Calculated properties

Calculations on Sr4Th3ZrN8 (R-3m) with DFT-HSE06 yield a calculated Eg of 1.44 eV.

Calculations on C10H8N2O4S (P-1) with r²SCAN+rVV10 yield a number of electrons in occupied 2p states per N atom of 3.4, a band center ε_2p − E_VBM of occupied N states of -4.65 eV, a number of electrons in occupied 3p states per S atom of 1.3 and a band center ε_3p − E_VBM of occupied S states of -6.24 eV.

Calculations on Pd2Si (palladium silicide) (R-3m) with DFT-r2SCAN yield an Im ε_inter at ħω = 0.5 eV of 21, an Im ε_inter at ħω = 0.75 eV of 24, an Im ε_inter at ħω = 1 eV of 29, an Im ε_inter at ħω = 1.25 eV of 20, an Im ε_inter at ħω = 1.5 eV of 14 and an Im ε_inter at ħω = 2 eV of 14.

With DFT-r2SCAN, we obtain for BaSrAuZn (F-43m) a wavelength of the dip in R(λ) of 390 nm and a reflectance R(λ_dip) of 18 %.

Calculations on Hf2Ir5Ga (Pbam) with DFT-r2SCAN yield a plasma frequency ωp of 2.41 eV, an rms electron group velocity at EF of 2.56 ×10⁵ m/s, a ρλ of 26.8 ×10⁻¹⁶ Ω m², a lowest Drude plasma frequency of 2.18 eV, a largest principal value of ωp of 2.57 eV and a resistivity scaling figure of merit ρλ for the best axis of 22.1 ×10⁻¹⁶ Ω m².

Calculations on C14H20Cl4N2O4U (P-1) with r²SCAN+rVV10 yield a stiffness coefficient c11 of 25.6 GPa, a stiffness coefficient c12 of 13.9 GPa, a stiffness coefficient c13 of 10.7 GPa, a stiffness coefficient c22 of 21.7 GPa, a stiffness coefficient c23 of 11.5 GPa and a stiffness coefficient c33 of 22.9 GPa.

With r²SCAN+rVV10, we obtain for RbNbCl6 (R-3) an energy separation between the two highest valence bands of 0.00 eV.

Calculations on SrCa3N2Br2 (Pm) with DFT-r2SCAN yield a me* of 0.65 mₑ.